Simulation summary

ZrWS4 (space group #187) / PBE+D3(BJ) (remark: doubtful) / density of states within about 0.2 eV of the Fermi energy: 0.185 states/eV per atom
MoReTe4, sheet / DFT-PBE / work function: 4.41 eV